We ran DFT-HSE06 on V_O in a-In-Ga-O (In:Ga = 3:1) (remark: a learned potential made the glass; not checked against measurements; the RPA puts such levels lower in energy; leaves out sites that trap nothing; some of its traps are shallow in r2SCAN, and may ionise in a larger cell) and found that its site-to-site variation (standard deviation) of the +2/0 defect level is 0.32 eV, its standard deviation of the (+2/0) charge transition level over sites, after any downhill hop in each charge state is 0.35 eV and its σ of the (+2/0) transition level over sites, same site for both charge states is 0.29 eV.

We ran HSE06 (relaxed in HSE06) on low-density amorphous InGaZnO4 (mass density 5.24 g/cm³) containing an H_i defect (remark: a learned potential made the glass; not checked against measurements; the RPA puts such levels lower in energy; some of its traps are shallow in r2SCAN, and may ionise in a larger cell) and found that its site-to-site variation (standard deviation) of the +1/-1 defect level is 0.23 eV and its standard deviation of the (+1/-1) charge transition level over sites, after any downhill hop in each charge state is 0.21 eV.

When one Cl atom replacing one O atom in amorphous In-Ga-Zn oxide (In:Ga:Zn atomic ratio 1:3:6) is calculated with HSE06 (relaxed in HSE06) (remark: a learned potential made the glass; not checked against measurements; some of its traps are shallow in r2SCAN, and may ionise in a larger cell), the site-to-site variation (standard deviation) of the +1/-1 defect level is 0.44 eV.

We ran HISS on one N atom replacing one O atom in amorphous In-Ga-Zn oxide (In:Ga:Zn atomic ratio 1:4:1) (remark: a learned potential made the glass; not checked against measurements, and a related check on crystals missed; a single hole may be bound too weakly) and found that its site-to-site variation (standard deviation) of the +1/0 defect level is 0.42 eV, its site-to-site variation (standard deviation) of the 0/-1 defect level is 0.48 eV, its standard deviation over sites of the (+1/0) transition level above the valence band maximum is 0.35 eV and its standard deviation over sites of the (0/-1) transition level above the valence band maximum is 0.42 eV.

When an O vacancy that has trapped two H in amorphous In–Zn oxide of composition In:Zn = 5:1 is calculated with DFT-r2SCAN (remark: a learned potential made the glass; not checked against measurements; the RPA puts such levels lower in energy), the site-to-site variation (standard deviation) of the +2/0 defect level is 0.19 eV and the standard deviation of the (+2/0) charge transition level over sites, after any downhill hop in each charge state is 0.19 eV.

When an O vacancy that has trapped two H in amorphous In–Ga oxide of composition In:Ga = 1:1 is calculated with DD-PBE0 (remark: a learned potential made the glass; not checked against measurements), the site-to-site variation (standard deviation) of the +2/0 defect level is 0.22 eV and the standard deviation of the (+2/0) charge transition level over sites, after any downhill hop in each charge state is 0.25 eV.

When an O vacancy in amorphous In-Ga oxide (In:Ga = 1:2) is calculated with DFT-HSE06 (remark: a learned potential made the glass; not checked against measurements; the RPA puts such levels lower in energy; some of its traps are shallow in r2SCAN, and may ionise in a larger cell), the site-to-site variation (standard deviation) of the +2/0 defect level is 0.48 eV, the standard deviation of the (+2/0) charge transition level over sites, after any downhill hop in each charge state is 0.40 eV and the σ of the (+2/0) transition level over sites, same site for both charge states is 0.41 eV.

We ran DFT-HSE06 on F on O's site in amorphous In-Ga-Zn oxide (In:Ga:Zn = 1:1:2) (remark: a learned potential made the glass; not checked against measurements; some of its traps are shallow in r2SCAN, and may ionise in a larger cell) and found that its site-to-site variation (standard deviation) of the +1/-1 defect level is 0.31 eV.

We ran DFT-HSE06 on H_i defect in amorphous In-Ga-Zn oxide, cation ratio In:Ga:Zn = 2:1:3 (remark: a learned potential made the glass; not checked against measurements; the RPA puts such levels lower in energy; some of its traps are shallow in r2SCAN, and may ionise in a larger cell) and found that its site-to-site variation (standard deviation) of the +1/-1 defect level is 0.21 eV and its standard deviation of the (+1/-1) charge transition level over sites, after any downhill hop in each charge state is 0.22 eV.

We ran HISS on O vacancy in amorphous In–Ga–Zn–O with a cation ratio In:Ga:Zn of 1:3:2 (remark: a learned potential made the glass; not checked against measurements) and found that its site-to-site variation (standard deviation) of the +2/0 defect level is 0.40 eV, its standard deviation of the (+2/0) charge transition level over sites, after any downhill hop in each charge state is 0.41 eV and its σ of the (+2/0) transition level over sites, same site for both charge states is 0.42 eV.

We ran DFT-HSE06 on an O vacancy holding one H in amorphous In-Zn oxide (In:Zn = 2:1) (remark: a learned potential made the glass; not checked against measurements; the RPA puts such levels lower in energy; leaves out sites that trap nothing; some of its traps are shallow in r2SCAN, and may ionise in a larger cell) and found that its site-to-site variation (standard deviation) of the +1/-1 defect level is 0.34 eV and its standard deviation of the (+1/-1) charge transition level over sites, after any downhill hop in each charge state is 0.32 eV.

When O vacancy in amorphous In–Ga–Zn–O with a cation ratio In:Ga:Zn of 3:1:2 is calculated with DFT-r2SCAN (remark: a learned potential made the glass; not checked against measurements; the RPA puts such levels lower in energy; leaves out sites that trap nothing; some of its traps are shallow in r2SCAN, and may ionise in a larger cell), the site-to-site variation (standard deviation) of the +2/0 defect level is 0.29 eV, the standard deviation of the (+2/0) charge transition level over sites, after any downhill hop in each charge state is 0.29 eV and the σ of the (+2/0) transition level over sites, same site for both charge states is 0.33 eV.

We ran DFT-HSE06 on an O vacancy holding one H in amorphous In-Ga oxide (In:Ga = 2:1) (remark: a learned potential made the glass; not checked against measurements; the RPA puts such levels lower in energy; leaves out sites that trap nothing; some of its traps are shallow in r2SCAN, and may ionise in a larger cell) and found that its site-to-site variation (standard deviation) of the +1/-1 defect level is 0.25 eV and its standard deviation of the (+1/-1) charge transition level over sites, after any downhill hop in each charge state is 0.26 eV.

We ran DFT-r2SCAN on an O vacancy holding one H in amorphous In-Ga oxide (In:Ga = 1:5) (remark: a learned potential made the glass; not checked against measurements; the RPA puts such levels lower in energy; some of its traps are shallow in r2SCAN, and may ionise in a larger cell) and found that its site-to-site variation (standard deviation) of the +1/-1 defect level is 0.25 eV and its standard deviation of the (+1/-1) charge transition level over sites, after any downhill hop in each charge state is 0.28 eV.

We ran DFT-HSE06 on interstitial O in amorphous In-Zn-O with an In/Zn atomic ratio of 1/2 (remark: a learned potential made the glass; not checked against measurements, and a related check on crystals missed) and found that its site-to-site variation (standard deviation) of the 0/-2 defect level is 0.25 eV and its standard deviation over sites of the (0/-2) transition level above the valence band maximum is 0.23 eV.

We ran DFT-HSE06 on one Cl atom replacing one O atom in amorphous In-Ga-Zn oxide (In:Ga:Zn atomic ratio 1:2:1) (remark: a learned potential made the glass; not checked against measurements; some of its traps are shallow in r2SCAN, and may ionise in a larger cell) and found that its site-to-site variation (standard deviation) of the +1/-1 defect level is 0.35 eV.